Computed values

According to r2SCAN, Ti5Si4 in P4_12_12, no. 92 (face: (1 1 0), rich: Si) has a minimum surface energy among (110) terminations at the Si-rich end of the chemical potential range of 1.95 J/m².